{"formula": "(100)-oriented ZrTa4C5 surface", "sg": "C2/m", "case": "film 18.3 angstroms in thickness", "xc": "DFT-PBEsol", "mean nearest-neighbour distance [Å]": 2.156, "height difference between the highest and lowest nuclei in the film [Å]": 17.13, "minimum distance between any two atoms [Å]": 2.005}
{"formula": "(11-20)-oriented InAlP2 surface", "sg": "R3m", "case": "film 8.0 angstroms in thickness", "xc": "PET-OMAD-S (machine-learned potential)", "surface energy σ [J/m2]": 0.79}
{"formula": "CuPt-ordered In2PAs", "sg": "R3m", "case": "(11-20) surface, 6.4 Å film", "xc": "DFT-PBE", "surface energy σ [J/m2]": 0.55}
{"formula": "PdNiGeSi", "sg": "Pmm2", "xc": "DFT-PBEsol", "remark": "doubtful: it includes the strain energy of another functional's geometry", "heat of formation [eV per atom]": -0.39}
{"formula": "InGaAlP3", "sg": "P3m1", "xc": "DFT-PBE", "lattice parameter along the a axis [Å]": 3.995, "unit-cell parameter c [Å]": 9.827, "ρ [g/cc]": 3.722, "mean nearest-neighbour distance [Å]": 2.410, "minimum distance between any two atoms [Å]": 2.367}
{"formula": "Ti2Pt3Se10", "sg": "P-3m1", "case": "neutral Ti vacancy, 45 atoms per supercell", "xc": "PBE+D3(BJ)", "density of states within about 0.4 eV of the Fermi energy [states/eV per atom]": 0.372}
{"formula": "NaBiS2", "sg": "Fdd2", "case": "(010) surface, 8.8 Å film", "xc": "DFT-r2SCAN", "ionization energy [eV]": 5.19}
{"formula": "(110)-oriented antifluorite rubidium selenide surface", "sg": "Fm-3m", "case": "film 23.0 angstroms in thickness", "xc": "DFT-PBE", "calculated min. direct gap [eV]": 1.605}